Computed values

Crystal & Symmetry & Case & Theory & Remark & Result \\
\hline
Ca$_{4}$ZnCu$_{5}$In$_{2}$ & Amm2 & - & PET-OMAD-S (machine-learned potential) & - & lowest q = 0 optical phonon frequency ν$_{opt}$ (minus sign if imaginary) 66.32 cm^-1 \\
NbVIr$_{10}$ & C2/m & on the lattice of ZrNbIr10 & vdW-DF-cx & - & electronic DOS in a window of about ±0.4 eV centered on the Fermi energy 0.771 states/eV per atom \\
CoPt$_{6}$In & P4/mmm & -0.5% biaxial strain in the (001) plane & DFT-PBEsol & not the ground state & strain energy 0.566 meV/atom; mean in-plane stress σ$_{∥}$ (positive = tensile) -1.382 GPa \\
CsTcF$_{6}$ & R-3m & +1.5% biaxial strain in the (0001) plane & DFT (r2SCAN) & - & unit cell dimension a 5.721 Å; lattice parameter c 15.43 Å; ρ 3.927 g/cc; mean nearest-neighbour distance 2.046 Å; minimum first-shell distance around F 1.878 Å; first-shell F bond distance (max.) 1.878 Å \\